Computed values

| Compound | Space group | System | Functional | Remark | Result |
|---|---|---|---|---|---|
| HgZn3S2Se2 | P3m1 | - | PBEsol | - | E_form -0.6 eV/atom |
| IrRuO4 | Cmmm | 1 + 1 superlattice | SCAN+rVV10 | - | density of electronic states g(E) within roughly 0.4 eV on either side of the Fermi level 0.437 states/eV per atom |
| In4Se3S2 | C2/m | - | r2SCAN | - | E_form -0.6 eV/atom |
| Al5NP4 | Imm2 | - | LDA | - | electron band mass 0.42 m_e |
| Ti2N | P-31m | - | rMS-RPBEl | - | calculated E_gap 0.0 eV |
| Al2C | P63/mmc | - | r2SCAN | doubtful: the gap is so narrow that the bands may be crossed or inverted | calculated E_gap 0.1 eV |
| Li2AlIrO4 | P2/m | -1% biaxial strain in the (100) plane | r²SCAN+SOC | - | total energy per atom referenced to zero strain 2.368 meV/atom; direction-averaged in-plane stress σip (positive for tension) -4.306 GPa |
| Mg2Hg2Se3S | Pm | - | PBEsol+D3(BJ) | doubtful | harmonic mean of the directional hole effective masses 0.562 m_e |
| Mn2CoZn | P4mm | - | HSE12s | doubtful | lowest Γ-point phonon frequency excluding acoustic modes (imaginary reported as negative) 138.7 1/cm |
| InBSb2 | C222 | - | MS2 | - | density of electronic states g(E) within roughly 0.2 eV on either side of the Fermi level 0.471 states/eV per atom; average band velocity magnitude at EF 7.839 10⁵ m/s |
| Co3NiF4Br4 | Cm | - | r²SCAN+rVV10 | - | average nearest-neighbor distance around Co (CN = 3) 2.075 Å; average nearest-neighbor distance around Ni (CN = 3) 2.056 Å |
| VW2N3 | Cm | - | TASK | - | density of electronic states g(E) within roughly 0.2 eV on either side of the Fermi level 0.501 states/eV per atom |